Calculated properties

With r2SCAN+rVV10, we obtain for the reaction Hf(NMe2)4 → C8H23HfN4* + H* (by C-H scission; Hf(NMe2)4 = tetrakis(dimethylamido)hafnium) at a full inhibitor layer of (dimethylamino)dimethyl(3,3,3-trifluoropropyl)silane (bound by SiMe2(C2H4CF3)(NMe2) → SiC6H13NF3* + CH3*; 1.3 per nm²) on bare W(110) surface (1.48 nm² supercell) (remark: an unconfirmed saddle; the inhibitors move aside, over an unknown barrier) a Bader atomic charge of the W atom taking part in the reaction, at the transition state of 0.11 e, a Bader atomic charge of the C atom taking part in the reaction, at the transition state of 0.54 e and a Bader atomic charge of the H atom taking part in the reaction, at the transition state of -0.35 e.